DFT results

Formula	Case	Functional	Remark	d(H–C) of the reacting pair at the TS [angstrom]	d(Ru–O) of the reacting pair at the TS [angstrom]	d(O–H) of the reacting pair at the TS [angstrom]	d(Ru–C) of the reacting pair at the TS [angstrom]
amorphous Al2O3 film surface with an areal OH density of 7.2/nm²	reaction O-H* + Ru(tmm)(CO)3 → O-Ru(CO)3(tmm·H)* (Ru(tmm)(CO)3 = tricarbonyl(trimethylenemethane)ruthenium) at a full inhibitor layer of acetic acid (bound by AcOH + OH* → C2H3O2* + H2O; 5.4 per nm²), less one molecule per cell,, 1.11 nm² cell	r2SCAN+rVV10	one patch of a glass that a learned potential made; the reference layer relaxed to a lower form; the slab has a lower form	1.28	3.31	1.61	2.39